When the recoil ejection of Cl from the surface of initially clean Al(111) with 10.9 Cl atoms added per nm² (Cl recoil perpendicular to and away from the surface, outermost site, 1 Cl–Al surface bond, cell area 0.83 nm², 0 K) is calculated with r2SCAN molecular dynamics (remark: not checked against measurements), the outward kinetic energy of escaped chlorine (estimated, 6.867 eV recoil) is 0.60 eV and the outward kinetic energy of escaped chlorine (estimated, 7.287 eV recoil) is 1.22 eV.
When Rh on Si's site in beta-Si3N4 in P63/m (charge 0, spin 1/2, about Cs symmetry, nucleus: N with 2 Si at 1.69 to 1.71 Å and 1 Rh at 1.95 Å, 1.95 Å from the atom with the most spin, mean of 2 alike) is calculated with HSE, the isotropic part of the nitrogen-14 hyperfine tensor is 6.87 MHz, the ¹⁴N dipolar HFCC A_dip (A∥ = A_iso + 2A_dip) is 5.52 MHz, the ¹⁴N NQCC is -2.79 MHz, the EFG asymmetry parameter η is 0.85, the N↑ − N↓ in the atom's Voronoi cell is 0.091 electrons and the s-projected spin magnetization within the atom's PAW sphere is 0.004 electrons.
We ran HSE06 on r2SCAN geometries on a Ga atom (bonded to 4 O; 3.89 Å from the defect) at an O vacancy holding one H (charge -1; as H on metal; the missing O was bonded to 1 Ga and 3 Zn; nearest metals Zn at 1.3 Å, Ga at 1.7 Å, Zn at 2.0 Å, Zn at 2.1 Å and Zn at 3.2 Å) in amorphous Ga-Zn mixed oxide with a molar Ga-to-Zn ratio of 1:2 (remark: such values missed their lab check; a learned potential made the glass; it may ionize in a larger cell; metals trap two of the electrons, and in HSE06 such forms are almost never as stable as charge +1; the sign means little, as η is near 1) and found that its NQCC C_Q for Ga-71 is -25.9 MHz.
When the gas-phase ligand exchange Si(CH3)4 + SiH3N(CH3)2 → Si(CH3)3(N(CH3)2) + SiH3CH3 is calculated with r2SCAN-D4//ωB97X-D3(BJ) (remark: not checked against measurements), the ΔrH(298 K) is -7.1 kJ/mol.
We ran LAK on r2SCAN geometries on a Zn atom (bonded to 4 O; 3.76 Å from the defect) at interstitial H (charge -1; as H on metal; nearest metals Ga at 1.6 Å, In at 2.3 Å, Zn at 2.7 Å, In at 2.8 Å and In at 3.3 Å) in amorphous In-Ga-Zn oxide (In:Ga:Zn = 3:2:1) (remark: such values missed their lab check; a learned potential made the glass; usually not the lowest form at this charge) and found that its zinc-67 quadrupolar coupling C_Q is 46.7 MHz.
When a pair made of an O vacancy defect and a F-for-O substitution (Vac_O–F_O) in alpha-quartz silica in P3_221, trigonal (total magnetic moment 1 μB for q = +2 and 0 μB for q = +1, metastable configuration at q = +2) is calculated with HISS (remark: one charge is never the lowest (negative U); the pair isn't bound at some charges; such values missed their lab check), the effective vibrational energy ħΩ of the charge +2 state along the +2/+1 configuration coordinate is 23 meV, the reorganisation energy λ for q = +1, starting at the q = +2 equilibrium geometry is 3.12 eV, the S (q = +1, from the q = +2 geometry) is 63, the effective vibrational energy ħΩ of the charge +1 state along the +2/+1 configuration coordinate is 46 meV and the emission FWHM at 0 K for electron capture in charge state +2 is 0.80 eV.
We ran DD-r2SCAN on Si on Hf's site next to a vacancy of O in HfZrO4 in Pc (on the O site with 2 Hf + 1 Zr neighbours at a mean 2.11 Å, net spin 0 μB at charge +2 and 1 μB at charge +1) (remark: one charge is never the lowest (negative U)) and found that its ΔQ (+2/+1) is 3.68 amu^½ Å and its largest single-atom relaxation between charge states +2 and +1 is 0.27 angstrom.
We ran r2SCAN+rVV10 on the band of the Hf-O stretch of OH bonded to two Hf (mixed with the bend of OH bonded to two Hf; antisymmetric Hf-O stretch of O bonded to four Hf; the higher in wavenumber of 2 such; one mode per cell) at the reacting site after the step O-HfCl3* + H2O → O-HfCl2(OH)* + HCl (earlier: HfCl4 binds at O-H and loses Cl as HCl) on hydroxylated monoclinic HfO2(-111), with 2.3 terminal OH and 2.3 bridging OH per nm² (1.3 nm² cell) (remark: the product may have lower forms) and found that its average bond length for the stretching mode is 2.060 angstrom, its k∥ (Cartesian, interatomic, along the bond) is 10.9 eV/Å² and its contribution of the assigned motion to the band is 44 %.
When the reaction Si-O + H2S → Si-SH + H-O of one molecule with one Si-O bond in porous low-k organosilicate glass (SiCOH) with two methyl groups per three Si atoms (simulated as Si27C18O45H54) (representative scissile bond of 1.62 Å, attacked Si center bearing 3 O and 1 C, departing O 2-fold coordinated by Si with a bond angle of 141°) is calculated with transition-state theory on r2SCAN+rVV10 (remark: not checked against measurements; the glass is a bond-switching model; rough, as the saddle's unstable mode wasn't resolved; no tunnelling or back reaction), the log10 prefactor (s⁻¹, incl. ZPE term, 25 °C) is 9.7, the intrinsic rate constant at 400 °C with the molecule in place at the bond (log10 of the value in s⁻¹) is -5.4, the log10 of the rate in s⁻¹, normalized per bond, at the equilibrium gas loading for 1 bar and 400 °C is -9.0, the log10 prefactor (s⁻¹, incl. ZPE term, 400 °C) is 9.8, the intrinsic rate constant at 900 °C with the molecule in place at the bond (log10 of the value in s⁻¹) is 1.1 and the log10 of the rate in s⁻¹, normalized per bond, at the equilibrium gas loading for 1 bar and 900 °C is -3.0.
When a surface Y atom (bonded to 4 O and 2 F, and to Cl of the adsorbate; 0.9 Å below the adsorbate-free surface's top heavy atom) beside reacted SiMe3Cl (split into C3H9Si (on O) and Cl (on Y)) on bixbyite Y2O3(111) fluorinated to 3.1 bridge-bonded F atoms nm⁻² (adsorption density 0.52 nm⁻²) is calculated with r2SCAN on r2SCAN+rVV10 geometries (remark: other products may be lower), the initial-state Bader charge of Y (no core hole) is 2.24 e and the final-state partial charge on Y from Bader analysis, including the charge of the core hole is 2.55 e.
When the reaction AlCl3* → AlCl2* + Cl* on Al-terminated RuAl(100) precovered with 11.2 CO per nm² (1.07 nm² cell) is calculated with optB88-vdW//rev-vdW-DF2 (remark: the same calculation in rev-vdW-DF2 missed its lab check on clean surfaces' barriers; it may split as it lands; the saddle has no imaginary mode on a rigid slab; the layer rearranges into a higher form than its reference, and a lower one may exist), the reaction barrier measured from the adsorbed reactant is 1.91 eV.
When a pair made of a Si substitutional and a N substitutional (Si_Ge–N_Ge) in diamond-cubic germanium in Fd-3m, cubic (at the measured lattice, charge 0, spin 1/2, about Cs symmetry, nucleus: Ge with 4 Ge at 2.45 Å, 4.0 Å from the atom with the most spin) is calculated with PBEsol on HSE06 geometries, the N↑ − N↓ in the atom's Voronoi cell is 0.033 electrons.
When the reaction N2H4 → NH2* + NH2* (dissociative adsorption) on bare Pt(111) surface (A = 1.07 nm² per surface cell) is calculated with r2SCAN+rVV10 (remark: its electronic state is in doubt), the zero-point energy correction to the adsorption energy before reaction is 0.09 eV.
When a Si atom (in H4Si2; bonded to 2 H and Si, and to O of the surface; one of 2 alike) of reacted Si2H6 (split into H4Si2 (on O and Zn) and 2 × H (on Zn)) on pristine (10-10)-oriented slab of wurtzite-phase ZnO (adsorption density 0.75 nm⁻²) is calculated with HSE06 ΔSCF on r2SCAN+rVV10 geometries (remark: its lab check passed, but had no case like this; other products may be lower), the Si 2p3/2 core ionization energy (relative to the vacuum level of the surface with no adsorbate, calibrated using one experimental peak) is 106.50 eV.
When the exchange reaction W(CH3)6(g) + GeH4(g) → WH(CH3)5(g) + GeH3CH3(g) is calculated with ωB97X-D3(BJ), the length of the new tungsten–hydrogen bond in the first reaction product is 1.68 angstrom, the BO_Mayer(W–H) of the new bond in product 1 is 0.91, the first product's Hirshfeld charge on tungsten is 0.58 e, the distance between the newly bonded Ge and C atoms in the second product is 1.95 angstrom, the Mayer bond order of the new Ge-C bond in the second product is 1.06 and the partial atomic charge of germanium in the second product (Hirshfeld method) is 0.28 e.
We ran HSE on an added Zn atom (bonded to 4 O at 1.92 to 2.00 Å; 5.2 Å into the amorphous Al2O3 from the interface) at Zn on Al's site (charge -1; 5.2 Å into the amorphous Al2O3 from the interface) in a stack of a-Al2O3 on a-InGaZn4O7 (remark: one small model of the interface) and found that its ground-state IAO charge of Zn is 1.56 e.